Mg$_{2}$Ni$_{3}$O$_{8}$ (space group C2/m), Fe incorporated on the Ni sublattice; the study of a defect (r²SCAN, against HSE06's band edges); ΔE$_{f}$ of the defect at midgap under optimal growth conditions for its formation -0.07 eV
Ge$_{2}$LiP$_{3}$ (space group Cmc2$_{1}$); r2SCAN meta-GGA; computed band gap E$_{g}$ 1.26 eV
BeCu$_{4}$Sm (space group P$\bar{6}$m2); r2SCAN meta-GGA; E$_{form}$ -0.14 eV/atom
C$_{4}$Nb$_{3}$Ti (space group Cmmm); r2SCAN meta-GGA; elongation of the equilibrium morphology 1; flatness of the equilibrium crystal habit 1.05; Wulff-shape surface energy Σγ_hkl A$_{hkl}$/ΣA_hkl 1.61 J/m²; 5 nm particle formation energy -0.580 eV/atom; ECS sphericity 0.81